First-principles data

Q: What does r2SCAN ΔSCF give for a Zn atom (neighbours O at 1.89 and 1.98 Å; H at 1.69 and 1.73 Å; nearest metal Zn at 2.95 Å; 1.69 Å from the defect) at an O vacancy holding two H (charge 0; as two H on metals; the missing O was bonded to 1 Ga and 2 Zn; nearest metals Zn at 1.7 Å, Ga at 2.2 Å, Zn at 2.6 Å, Zn at 3.3 Å and Ga at 3.7 Å) in reduced-density amorphous InGaZnO4 (ρ = 5.53 g cm⁻³) (remark: not checked against measurements; a learned potential made the glass; includes a lasting rearrangement of the glass)?
A: The Zn 2p BE shift vs. mean Zn BE of the defect-free film is 0.08 eV.